Simulation summary

Compound & Space group & Functional & E_f [eV atom⁻¹] \\
\hline
Ta4W5 & I4/mmm, No. 139 & HSE06 & -0.1 \\